First-principles data

| crystal | symmetry | functional | remark | result |
|---|---|---|---|---|
| NbMo$_{2}$AlC$_{2}$ | P6$_{3}$/mmc | DFT-PBEsol | - | electronic DOS in a window of about ±0.4 eV centered on the Fermi energy 0.513 states/eV per atom; isotropic shear modulus μ (Hill approximation) 143.2 GPa; aggregate Young's modulus Y (VRH) 357.5 GPa; C$_{11}$ 445.8 GPa; C$_{12}$ 138.1 GPa; C$_{13}$ 147.6 GPa |
| ordered P$_{2}$Se$_{0.25}$S$_{0.75}$ | P1 | rVV10 | doubtful: the gap is so narrow that the bands may be inverted | hole eff. mass (directional harmonic avg.) 0.589 mₑ |
| ordered Zr$_{1.5}$Ti$_{0.5}$BiP | P3m1 | r²SCAN-L | - | volume per atom 21.3 Å³/atom |
| TaNb2Rh3 | P4/mmm | DFT-HSE06 | - | electronic DOS in a window of about ±0.2 eV centered on the Fermi energy 0.650 states/eV per atom |